Calculated properties

NaCuCdS2 [P3m1]
functional: r2SCAN
formation energy per atom: -0.81 eV/atom

Cl$_6$Fr$_2$KLa [R$\bar{3}$, rhombohedral]
functional: r2SCAN0
formation energy per atom: -2.52 eV/atom

Be$_5$Mn$_9$Si$_{13}$ [I4mm, tetragonal]
functional: PBEsol
total magnetic moment per atom: 0.00 μB per atom

C$_6$CdN$_6$Pd [Fm$\bar{3}$m, cubic]
functional: r2SCAN
formation energy per atom: 0.46 eV/atom

zabuyelite (Li2CO3) [C2/c]
functional: r2SCAN
ε$_{elec}$ from r2SCAN: 2.29

LuMgV2O6 [Pc]
functional: r2SCAN+U
calculated density: 6.44 g/cc
energy above the convex hull of competing phases: 57 meV/atom

scheelite-type cesium pertechnetate
functional: r2SCAN
formation energy per atom: -1.85 eV/atom

Li2MnCrO4 [C2/m]
functional: r2SCAN+U
maximum atomic magnetic moment μ$_{max}$: 3.35 Bohr magnetons
saturation magnetization: 0.00 T
FM stabilisation energy against the most favourable competing order: -37 meV per magnetic atom